Formula & Space group & System & Method & Remark & Result \\
\hline
ceria (CeO$_{2}$) & Fm$\bar{3}$m, No. 225 & Cr$_{\mathrm{i}}$, with Δμ_Cr = 0 eV relative to the elemental phase & r²SCAN with HSE06 band edges & a lower state may be missing; not checked against measurements & ΔE$_{f}$(q = +3) with the Fermi energy at the VBM -6.30 eV; ΔE$_{f}$(q = +2) with the Fermi energy at the VBM -3.93 eV; formation energy ΔE$_{f}$ with the Fermi level at the center of the bandgap -0.86 eV \\
cubic Y$_{2}$O$_{3}$ & Ia$\bar{3}$, No. 206 & substitutional vanadium impurity at the Y site, substitutional on Wyckoff site 24d with 6 oxygen atoms around it at a mean 2.28 Å, each species in equilibrium with its pure element & HSE06 & a hybrid suits this metal reservoir poorly; not checked against measurements & formation energy ΔE$_{f}$ with the Fermi level at the center of the bandgap 3.29 eV; thermodynamically stable charge state at E$_{F}$ = E$_{VBM}$ + E$_{g}$/2 0.00 e; ΔE$_{f}$(q = +2) with the Fermi energy at the VBM -1.36 eV; ΔE$_{f}$(q = +1) with the Fermi energy at the VBM 0.64 eV; ΔE$_{f}$(q = 0) with the Fermi energy at the VBM 3.29 eV; ΔE$_{f}$(q = -1) with the Fermi energy at the VBM 7.58 eV \\
amorphous HfO$_{2}$ with 6.7×10¹⁴ OH/cm² & - & butylphosphonic acid adsorbed, slab cell with a surface area of 1.19 nm² & optB88-vdW//r²SCAN+rVV10 & not checked against measurements; one patch of a glass that a learned potential made & molecular adsorption energy, E(surface + molecule) − E(surface) − E(molecule) -2.15 eV \\
reaction Cu(cod)* → Cu* + cod* on Cu(111) & - & cod: 1,5-cyclooctadiene & RPBE//rev-vdW-DF2 & the top lies below the separated reactants or products & E$_{a}$ from the adsorbed reactant 0.88 eV \\
amorphous In-Ga oxide (In:Ga = 1:5) & - & Ga atom (neighbours O at 1.88, 1.93, 1.93, 1.97 and 2.10 Å; nearest metal In at 3.11 Å; 7.08 Å from the defect) at an O vacancy holding one H (charge 0; as H on metal; the missing O was bonded to 3 Ga; nearest metals Ga at 1.8 Å, Ga at 1.8 Å, Ga at 2.4 Å, Ga at 3.4 Å and Ga at 3.5 Å) & HSE06 on r²SCAN geometries & a learned potential made the glass; this form is never the stable one in HSE06 & s-like net spin within the atom's PAW radius 0.001 electrons; l = 1 projected spin population in the atom's PAW augmentation sphere 0.001 electrons; n$_{d}$↑ − n$_{d}$↓ in the atom's PAW sphere 0.001 electrons \\
Si & - & Cr$_{\mathrm{i}}$, +1 charge state with 5 unpaired e⁻, excluding scattering by free carriers & PBEsol (partly with r²SCAN force constants) + T-matrix and Boltzmann transport & the same calculation in r2SCAN missed its lab check on dopants that give free carriers; leaves out scattering by the defect's spin or reorientation & lattice heat conductivity for 1 × 10¹⁷ defects per cubic centimetre at 300 K 131 W/(m K); κ$_{L}$ at 300 K with 1 × 10¹⁸ defects/cm³ 129 W/(m K); κ$_{L}$ at 300 K with 1 × 10¹⁹ defects/cm³ 116 W/(m K); k$_{ph}$ (300 K, defect conc. 1e20 cm⁻³) 75.3 W/(m K); lattice part of the thermal conductivity at 300 K with 1 × 10²¹ defects per cm³ 32.2 W/(m K) \\
Al(N(CH3)2)3Br adsorbed on Al/Sc-terminated Al3Sc(111) & - & - & optB88-vdW//rev-vdW-DF2 & the same calculation in rev-vdW-DF2 missed its lab check & formation energy E$_{f}$ with respect to solid aluminum and gaseous HBr, CH$_{4}$, NH$_{3}$ and H$_{2}$ 0.63 eV \\
Σ15 (5-12)[11-2] symmetric tilt grain boundary in fcc Ag & - & - & PBEsol + Landauer transport & the same calculation in r2SCAN missed its lab check & specific resistance 0.132 fΩ m²; mean electron reflectance 10.4 %; specific Landauer conductance (per unit area) 0.7859 ×10¹⁵ S/m² \\
HfN & Fm-3m & O trapped at a vacancy of Hf, O next to 3 Hf and 4 N & r²SCAN+rVV10 on rescaled r²SCAN geometries & not checked against measurements; a site further from the vacancy may bind it more & ZPE-uncorrected E$_{bind}$(O_i–vacancy) with attraction taken as positive 0.08 eV; trapping energy of interstitial oxygen at the vacancy (positive if trapping is favourable, including r2SCAN zero-point energy) 0.10 eV \\
the gas-phase dissociative ionization e⁻ + PtCp(OH) → PtCp + OH⁺ + 2 e⁻ & - & - & ωB97M-V//ωB97X-D3(BJ) & not checked against measurements & thermodynamic threshold (T = 0 K) 16.80 eV \\
bare ruthenium(0001) & - & reaction [C2F3O2]* + HfCp(NMe2)3 → NMe2* + [C2F3O2]Hf(C5H5)(NMe2)2* (HfCp(NMe2)3 = (cyclopentadienyl)tris(dimethylamido)hafnium) at a full inhibitor layer of CF3COOH (bound by CF3COOH → C2O2F3* + ½ H2; 6.3 per nm²), less one molecule per cell,, slab cell with a surface area of 1.57 nm² & optB88-vdW//r²SCAN+rVV10 & not checked against measurements; from a constrained structure, not a true saddle & TS energy relative to separated reactants 3.61 eV \\
4H-SiC & P63mc & K migration by the interstitial mechanism, path: the lowest for long-range travel within one plane, charge +1 & PBEsol & depends on the cell's size; not checked against measurements & lowest eigenvalue of the saddle-point elastic dipole tensor relative to the orientation-averaged ground state (positive for lattice expansion) -4.2 eV; intermediate principal value of the saddle-point elastic dipole tensor relative to the orientation-averaged ground state (positive = expansive) -3.6 eV; ΔP$_{max}$, largest principal elastic dipole of the transition state after subtracting the orientation-averaged ground-state dipole (positive for dilatation of the crystal) 8.4 eV \\